DFT results

crystal & case & functional & remark & result \\
\hline
(101) face of alpha-cristobalite SiO$_{2}$ carrying 4.9 hydroxyls per square nanometre as single silanols & C atom (in C3H8Si; bonded to 3 H and Si; one of 2 alike) of the adsorbed product of the step O-SiMe3* + H → O-SiMe2(CH2)* + H2 (earlier: SiMe3(NMe2) binds at O-H and loses NMe2 as HNMe2), at a coverage of 0.61/nm² & r2SCAN ΔSCF on r2SCAN+rVV10 geometries & its lab check passed, but had no case like this; the product may have lower forms & BE(C 1s) relative to E$_{vac}$ of the surface prior to adsorption (single-line experimental calibration) 289.73 eV \\
uncovered (0001) face of ruthenium & C atom (bonded to 3 H and Si; one of 3 alike) of intact adsorbed SiMe3F, at a coverage of 0.99/nm² & RPBE ΔSCF on r2SCAN+rVV10 geometries & its lab check passed, but had no case like this; at best metastable, as a reacted form is lower & Fermi-referenced C 1s XPS binding energy calibrated to a single measured peak 284.13 eV \\